First-principles data

Q: What does r²SCAN give for Ag2Cr2O7 (P-1)?
A: The strongest infrared line is 735 cm-1, the strongest infrared line's intensity is 1639 km/mol, the total infrared intensity is 5640 km/mol and the highest polar longitudinal frequency is 998 cm-1.

Q: What does r²SCAN give for hexagonal Rb₂ThF₆ (P6̄2m, no. 189)?
A: The strongest infrared line is 332 cm-1, the strongest infrared line's intensity is 650 km/mol, the total infrared intensity is 2050 km/mol and the highest polar longitudinal frequency is 428 cm-1.

Task: estimate the r²SCAN result for orthorhombic LaRhO₃ (Pnma, no. 62).
Answer: strongest infrared line 541 cm-1, strongest infrared line's intensity 785 km/mol, total infrared intensity 3671 km/mol and highest polar longitudinal frequency 609 cm-1

Task: estimate the r2SCAN+U result for Tl3Co(NO2)6 (Fm-3).
Answer: strongest infrared line 1394 cm-1, strongest infrared line's intensity 5837 km/mol, total infrared intensity 10723 km/mol and highest polar longitudinal frequency 1431 cm-1

Q: What does r2SCAN+U and HSE06 give for Mg2ScWO6 (P1)?
A: The strongest infrared line is 464 cm-1, the strongest infrared line's intensity is 928 km/mol, the total infrared intensity is 10648 km/mol and the highest polar longitudinal frequency is 830 cm-1.

Q: What does r²SCAN give for monoclinic MgZnS₂ (Cm, no. 8)?
A: The strongest infrared line is 264 cm-1, the strongest infrared line's intensity is 232 km/mol, the total infrared intensity is 1330 km/mol and the highest polar longitudinal frequency is 418 cm-1.

Task: estimate the r²SCAN result for tetragonal La₂Zr₂O₅Se₂ (I4/mmm, no. 139).
Answer: strongest infrared line 254 cm-1, strongest infrared line's intensity 4229 km/mol, total infrared intensity 14092 km/mol and highest polar longitudinal frequency 944 cm-1

Q: What does r²SCAN give for LaCuOTe (P4/nmm)?
A: The strongest infrared line is 280 cm-1, the strongest infrared line's intensity is 1520 km/mol, the total infrared intensity is 2877 km/mol and the highest polar longitudinal frequency is 511 cm-1.

Task: estimate the r²SCAN result for Y3Au3Sb4 (I-43d).
Answer: strongest infrared line 135 cm-1, strongest infrared line's intensity 914 km/mol, total infrared intensity 1541 km/mol and highest polar longitudinal frequency 169 cm-1

Task: estimate the r2SCAN+rVV10 and r2SCAN result for monoclinic InSiTe₃ (C2/m, no. 12).
Answer: strongest infrared line 355 cm-1, strongest infrared line's intensity 220 km/mol, total infrared intensity 952 km/mol and highest polar longitudinal frequency 364 cm-1

Task: estimate the r²SCAN result for CaMg2Se3 (Immm).
Answer: strongest infrared line 197 cm-1, strongest infrared line's intensity 719 km/mol, total infrared intensity 2485 km/mol and highest polar longitudinal frequency 304 cm-1

Q: What does r2SCAN and HSE06 give for hexagonal La₃MnFeS₇ (P6₃, no. 173)?
A: The strongest infrared line is 138 cm-1, the strongest infrared line's intensity is 910 km/mol, the total infrared intensity is 5862 km/mol and the highest polar longitudinal frequency is 394 cm-1.